Q: What does LDA give for Sn₂Ge₃Si₃ (space group Cm, No. 8)?
A: The volume is 24.2 Å³ per atom.